At the r2SCAN+DMFT at 600 K, paramagnetic level, BMoO3 (R-3c) (double counting: following, kelvin: 600) shows a paramagnet's gap by DMFT of 2.3 eV, a paramagnet's largest lasting local moment along one axis by DMFT of 2.85 μB and a largest instantaneous local moment along one axis by DMFT of 3.00 μB.
According to DFT-r2SCAN, Y3Cu2O6 (I4/mmm) has a net magnetic moment of 0.0 μB/atom.
At the r2SCAN+rVV10 level, a (01-13)-oriented surface of Sb5Te4 (P-3m1) shows a work function of 4.3 eV.
According to DFT-r2SCAN, the (210) surface of Ba2MgNbO6 (Fm-3m) has a surface energy of 0.9 J/m2.
At the strained cells' levels (r2SCAN, without spin-orbit coupling) level, RbIn5Te8 (I-4m2) (temperature: 600, bands: hse06, carriers: holes, doping: 19) shows a holes' deformation potential of 1.9 eV.
At the DFT-HSE06 level, LiBeF3 (C2/c) shows a theoretical least direct gap of 10.71 eV.
At the r2SCAN+rVV10 level, Mg3OPb (Pm-3m) shows a volume of 17 Å³/atom.
According to r2SCAN+rVV10, Zn2GaAl (R3m) has a formation energy of 0.1 eV/atom.